Simulation summary

GaAgScLa in F-43m by r2SCAN => plasma frequency 2.54 eV, rms Fermi velocity 2.75 ×10⁵ m/s, resistivity times mean free path 23.3 ×10⁻¹⁶ Ω m²